Calculated properties

Calculations on vacancy-trapped helium in Mo (space group Im3̄m) (helium with 14 Mo in its first coordination shell) with PBEsol on rescaled r2SCAN geometries (remark: not checked against measurements) yield an interstitial He–vacancy binding energy without zero-point correction (positive = attractive) of 3.56 eV and a He–vacancy binding energy (relative to interstitial He, positive for attraction, with r2SCAN ZPE correction) of 3.57 eV.
Calculations on He trapped at a vacancy of Ti in TiSi2 (space group Fddd) (He next to 10 Si and 4 Ti) with DFT (r2SCAN) (remark: not checked against measurements) yield an interstitial He–vacancy binding energy without zero-point correction (positive = attractive) of 2.72 eV and a binding energy Eb between the vacancy and the He interstitial (zero-point vibrations included, positive if binding is favourable) of 2.73 eV.